DFT results

Formula; Case; Theory; Remark; Result
an adlayer of SiH on Rh(211); 1.07 nm² cell; RPBE//rev-vdW-DF2; at best metastable in rev-vdW-DF2; integral formation energy per adsorbate at 16.9 nm⁻², SiH4(g)/H2(g) references -0.74 eV
homoatomic Mo adatoms on the molybdenum (110) surface; A = 1.12 nm²; rev-vdW-DF2; "not checked against measurements; lies above a mixture of thinner and denser layers in rev-vdW-DF2"; "ΔEf per adsorbate at 3.6 nm^-2 vs. Mo(s), mean 0.69 eV; ΔEf per adsorbate at 5.3 nm^-2 vs. Mo(s), mean 0.62 eV; ΔEf per adsorbate at 7.1 nm^-2 vs. Mo(s), mean 0.44 eV; ΔEf per adsorbate at 8.9 nm^-2 vs. Mo(s), mean 0.40 eV; ΔEf per adsorbate at 10.7 nm^-2 vs. Mo(s), mean 0.26 eV; ΔEf per adsorbate at 12.5 nm^-2 vs. Mo(s), mean 0.17 eV"